Computed values

r²SCAN+rVV10 predicts that tetragonal AuAlSiTe$_{4}$ in I$\bar{4}$ (temperature: 300) has a largest principal value of the r2SCAN BTE lattice thermal conductivity tensor at room temperature of 1.50 W m⁻¹ K⁻¹, an average lattice thermal conductivity κ$_{L}$ at room temperature without isotope scattering (Boltzmann transport equation, r2SCAN) of 1.45 W m⁻¹ K⁻¹, a 4-phonon to total scattering rate ratio for heat-carrying modes (phonon BTE, r2SCAN, 300 K) of 13.5 %, a κ-weighted median phonon MFP (r2SCAN, BTE, 300 K) of 76.9 nm, an a-axis lattice thermal conductivity at room temperature (r2SCAN, phonon BTE) of 1.50 W m⁻¹ K⁻¹ and a κ$_{ph}$(300 K) parallel to b from the Peierls–Boltzmann equation at the r²SCAN level of 1.50 W m⁻¹ K⁻¹.
r2SCAN predicts that tetragonal Al$_{2}$GeSe in I$\bar{4}$2d (temperature: 300) has a largest principal value of the r2SCAN BTE lattice thermal conductivity tensor at room temperature of 23.07 W m⁻¹ K⁻¹, an average lattice thermal conductivity κ$_{L}$ at room temperature without isotope scattering (Boltzmann transport equation, r2SCAN) of 24.04 W m⁻¹ K⁻¹, a 4-phonon to total scattering rate ratio for heat-carrying modes (phonon BTE, r2SCAN, 300 K) of 9.0 %, a κ-weighted median phonon MFP (r2SCAN, BTE, 300 K) of 233.2 nm, an a-axis lattice thermal conductivity at room temperature (r2SCAN, phonon BTE) of 23.07 W m⁻¹ K⁻¹ and a κ$_{ph}$(300 K) parallel to b from the Peierls–Boltzmann equation at the r²SCAN level of 23.07 W m⁻¹ K⁻¹.